Compound	Symmetry	System	Theory	Remark	Result
HfNb₃C₄	#221	-	PET-OMat-S (machine-learned potential)	-	ΔHf -0.6 eV/atom
CaReF6	R-3	-2% biaxial strain in the (11-20) plane	HSEsol	without LO-TO splitting	highest optical phonon frequency at Γ 680 1/cm
copper(III) fluoride (CuF₃)	#12	-2.4% biaxial strain in the (001) plane	r2SCAN+D3(BJ)	-	magnetization M 0.5 μ_B/atom
Al4NAs3	Amm2	-	SevenNet-0 (machine-learned potential)	-	lowest Γ-point phonon frequency excluding acoustic modes (imaginary reported as negative) 72.46 1/cm